Calculated properties

rock-salt MgO with 1 Zr for Mg and 1 Mg vacancy in 16 formula units, lowest arrangement found, stress-free, space group I4/mmm, pseudocubic axes a ≤ b ≤ c
functional: DFT (LDA)
remark: the same calculation in r2SCAN+rVV10 missed its lab check
ω_soft (E ∥ a): 267 1/cm
soft phonon frequency for polarization along b: 267 1/cm
wavenumber of the soft transverse optical phonon polarised along c: 286 1/cm
Δε_soft/ε_ion along a: 0.13
fraction of the b-axis ionic permittivity due to the soft mode: 0.13
relative weight of the soft mode in the phonon part of the permittivity (E ∥ c): 0.41

the reaction MoBr* → Mo* + Br* on Si-terminated hexagonal MoSi2(10-11)
functional: rev-vdW-DF2
remark: this method puts whole depositions too far uphill; the surface itself rearranges
reaction energy at infinite separation of the adsorbed species: 0.72 eV

HfO2(001) (monoclinic, hydroxylated, bridging OH at 7.6 nm⁻²), surface Hf atom (bonded to 6 O, and to Cl of the adsorbate; 1.1 Å below the adsorbate-free surface's top heavy atom; one of 2 alike) beside intact adsorbed HfCl4, coverage 0.95 per nm²
functional: HSE06 ΔSCF on r²SCAN+rVV10 geometries
remark: its lab check passed, but had no case like this; partly dissociated, with a bond stretched by over 18%; its calibration, in a metal, may not carry over; less sure for a transition metal in a compound
Hf 4f7/2 core ionization energy (relative to the vacuum level of the surface with no adsorbate, calibrated using one experimental peak): 21.34 eV

bare Mo(110), ordered monolayer of the thiol C11H25NS (R-SH → RS* + ½ H2, R = 11-aminoundecyl)
functional: BEEF-vdW on rev-vdW-DF2 geometries
remark: not checked against measurements; a small difference, which magnifies errors
reaction energy per additional molecule as coverage goes from 3.58 to 4.09 nm⁻² (negative if favourable): -2.4 eV
reaction energy per additional molecule as coverage goes from 4.09 to 4.77 nm⁻² (negative if favourable): -2.4 eV

first intermediate (IM1) of the aqueous AlCl2(H2O)-AsH2 + HCl reaction (Al–As cleavage, AlAs cluster model), 3 further explicit waters, etchant at 1 mol/L, its parts already together, a path on which the metal first binds the new group; at this point: with the bond whole and no new group other than water on the metal
functional: B3LYP-D4/C-PCM
r(Al–As_leaving): 2.679 Å

Al(N(CH3)2)(EtCp) adsorbed on Al-terminated Ni2Al3(10-11)
functional: optB88-vdW//rev-vdW-DF2
remark: the same calculation in rev-vdW-DF2 missed its lab check
ΔE_form (ref. Al(s), CH4(g), NH3(g), H2(g)): 6.06 eV

polar o-ZrO2 with 6.25% of the cations replaced by Nd and 1.56% of the O sites left vacant as compensation, (111) film at +2% biaxial strain, one quasi-random Zr30Nd2O63 cell, single domain, axis 1 the long one and 3 along the polarization as counted from fluorite
functional: DFT (LDA)
remark: not checked against measurements
effective thin-film piezoelectric coefficient d33,f (substrate-clamped, along the surface normal): 0.29 pm/V

reaction Al(CH3)3* → Al(CH3)2* + CH3* on Al-terminated γ-TiAl(110) precovered with 17.5 Al per nm², 1.37 nm² cell
functional: harmonic transition-state theory on rev-vdW-DF2
remark: this method missed its lab check on clean surfaces' barriers
log10 of the reactive sticking coefficient at 300 °C: 0.0

aqueous-phase Si–N bond breaking by H3PO4 in silicon nitride modeled by the Si(OH)3-NHSi(OH)3 cluster, 3 further explicit waters, etchant at 1 mol/L, associative path
functional: ωB97M-V/C-PCM//B3LYP-D4
remark: this method missed its lab check
relative Gibbs energy of intermediate 1 (adduct, 25 °C, separated reactants = 0): 12.5 kJ mol⁻¹
Gibbs free energy change from the separated reactants to the second intermediate, an adduct, at 25 °C: 20.1 kJ mol⁻¹
ΔG‡ for Si-N cleavage with H transfer via TS3 measured from the separated reactants at 25 °C: 32.5 kJ mol⁻¹

Si(100)-(2×1):H (one H per dimer atom), reaction Si-H* + GaEt3 → Si-Et* + GaHEt2 (ligand's swap with surface hydrogen), 1.18 nm² cell
functional: transition-state theory on rev-vdW-DF2//r²SCAN+rVV10
remark: not checked against measurements
log10 surface reaction rate constant (s⁻¹, from the adsorbed state, 100 °C): -3.0
log10 surface reaction rate constant (s⁻¹, from the adsorbed state, 200 °C): 0.0
log10 surface reaction rate constant (s⁻¹, from the adsorbed state, 300 °C): 2.0
log10 surface reaction rate constant (s⁻¹, from the adsorbed state, 400 °C): 3.4

tetragonal KNbO3(001) thin film (space group P4mm) with iron (001) top and bottom electrodes shorted together, 17 cation planes thick, ending in NbO2, bcc Fe strained to fit the film, abrupt single-domain model, at the interface that the polarization points away from
functional: r²SCAN+rVV10
remark: not checked against measurements
film–electrode spacing, measured from the outermost cations to the first electrode plane: 2.02 Å
intralayer buckling of the electrode's 1st layer: 0.00 Å
Bader charge per unit area of the electrode half nearer the interface: 2.06 e/nm²
mean magnetic moment in the electrode's first plane: 2.86 μB
average Bader charge of the film's outermost O atoms: -1.23 e
Δz_max of the film's O beyond its outermost cations: 0.07 Å

rutile tin dioxide, Ti substituting for Sn (Ti_Sn), net spin 1 μB at charge +1 and 0 μB at charge 0
functional: DD-r²SCAN
remark: from an extrapolated curve; such barriers missed their lab check, and real ones can be far lower
activation barrier for capture of an electron at charge +1, Marcus model: 0.57 eV
classical hole trapping barrier from configuration-coordinate potential energy curves, defect charge 0 before capture: 0.03 eV
Marcus barrier height for hole trapping at the defect with charge 0: 0.03 eV

free-standing (101) slab of polar orthorhombic (Pca21) Hf0.5Zr0.5O2 with 8 cation layers, polar axis c, Hf and Zr in alternate planes, with 3 HF taken up on each face per 37 Å² cell
functional: r²SCAN+rVV10
remark: not checked against measurements; it may have no barrier to the lower form; only metastable
average cation Bader charge in cation layer 7 (counted from the positive polar surface): 2.69 e
average cation Bader charge in cation layer 8 (counted from the positive polar surface): 2.73 e

delafossite platinum cobaltate
functional: RPBE + Boltzmann transport
remark: the same calculation in r2SCAN missed its lab check
phonon-limited electrical resistivity along a at 295 K: 3.13 micro-ohm cm
ρ_ph along the c axis at 295 K: 954 micro-ohm cm
average electrical resistivity over crystal directions at 295 K, phonon scattering only: 4.68 micro-ohm cm

Zn2SnO4 (P4122) with 6.25% of the Zn sites occupied by Ge (1.5×10²¹ cm⁻³), periodic array of neutral dopants, site beside 4 O, at the undoped r2SCAN lattice, site symmetry 2, no spin-orbit coupling
functional: LAK on r²SCAN geometries
remark: not checked against measurements; another form is close in energy, and other methods may prefer it
conduction band velocity normalized to the undoped band's at the level one electron per dopant would reach (corrected for the dopant array's band folding): 0.90
unfolded conduction-band spectral weight at the Fermi level expected for one electron per dopant: 77 %
proportion of conduction-band wavefunction weight on Ge sites at E_F assuming one electron per dopant: 4.0 %
contribution of the replaced host atom to the conduction band before doping, at the Fermi level for one electron per dopant: 2.0 %

aqueous etch step in which water breaks the Ge-O bond of Ge(OH)3-OSiH3 (cluster model for SiGe oxide), no further explicit waters, etchant at 1 mol/L, direct path with no adduct
functional: LC-ωPBE-D3(BJ)/SMD//B3LYP-D4
remark: this method missed its lab check
Gibbs free energy barrier at 25 °C (largest rise from the reactants or any preceding minimum): 109.6 kJ mol⁻¹
log10 of the per-bond transition state theory rate in s⁻¹ at 25 °C in pure H2O: -6.4

trigonal lithium niobate, Ba substituting for Nb (Ba_Nb)
functional: hybrid DFT (HSE06)
q_max (stable charge states): 3 e
lowest stable charge state: -3 e

bare β-Si3N4(10-10), surface N atom (bonded to H and 2 Si; donating an H bond to N; level with the adsorbate-free surface's top heavy atom) beside reacted Hf(NMe2)4 (split into C6H17HfN3 (on N and Si), H (on N) and C2H6N (on Si)), coverage 0.76 per nm²
functional: r²SCAN on r²SCAN+rVV10 geometries
remark: other products may be lower
net Bader charge of the nitrogen atom in the ground state: -2.05 e
atoms-in-molecules (AIM) charge on N with the core vacancy present and its charge counted: -1.59 e

oxidation of Si(OSiH3)(SiH3)2-H at its Si-H bond by the ClO⁻ anion in aqueous solution (Si native oxide cluster model), 3 further explicit waters, etchant at 1 mol/L, multistep oxidation
functional: r²SCAN-D4/SMD//B3LYP-D4
remark: this method missed its lab check
Gibbs free energy of association of the separated reactants into the reactant complex at 25 °C: 27.5 kJ mol⁻¹
free energy of the adduct intermediate relative to the isolated reactants at 25 °C: 19.2 kJ mol⁻¹
Gibbs energy of TS II relative to the separated reactants, H–O bond formation, Si–H bond cleavage and O–Cl bond cleavage, 25 °C: 32.7 kJ mol⁻¹
relative Gibbs energy of the post-reaction complex (25 °C, separated reactants as zero): -390.6 kJ mol⁻¹

zinc-blende gallium phosphide, Si–vacancy defect pair (Si_Ga–V_Ga), charge +1, spin 3/2, about Cs symmetry
functional: PBEsol on HSE06 geometries
remark: the ground state is unsure; not a gapped ground state in this method
total gallium spin population: 0.33 electrons
total phosphorus spin population: 2.66 electrons
total silicon spin population: 0.02 electrons

hexagonal La2O3 (space group P-3m1), Sc on La's site, net spin 1 μB at charge +1 and 0 μB at charge 0
functional: HISS
remark: such values missed their lab check
vertical photoluminescence energy for electron capture at charge +1: 3.58 eV
vertical absorption energy for exciting an electron from the defect at charge 0 to the conduction band: 5.88 eV

cubic (zinc blende) AlN with 18.8 cation% substitutional Mg and compensating N vacancies (6.25% of N sites), stress-free, one quasi-random Al39Mg9N45 cell
functional: HSE06 on r²SCAN+rVV10 geometries
remark: not checked against measurements
energy above the wurtzite phase: 110.1 meV per formula unit

a-InGaZnO (In:Ga:Zn = 2:3:1), In atom (with a share of the trapped electrons; neighbours O at 2.10, 2.12 and 2.15 Å; nearest metal In at 2.72 Å; 2.02 Å from the defect) at an O vacancy (charge 0; the missing O was bonded to 3 In; nearest metals In at 1.8 Å, In at 2.0 Å, In at 2.5 Å, Zn at 3.4 Å and Ga at 3.5 Å)
functional: HSE06 on r²SCAN geometries
remark: such values missed their lab check, which had only other elements; a learned potential made the glass
C_Q(¹¹⁵In): -314 MHz
EFG tensor asymmetry: 0.73

Si2N2O, recoiling N atom, sinoite structure, axes c < b < a, bonded to 3 Si, 200-atom cell at 0 K, kicked along [-0.36 -1 0.1], 69° from pointing at a bonded neighbour, on a line that passes 0.2 Å from the O atom 4.1 Å ahead, one trajectory after a recoil of 17.2 eV
functional: RPBE on r²SCAN geometries
remark: not checked against measurements
maximum potential energy along the trajectory relative to the perfect crystal: 14.08 eV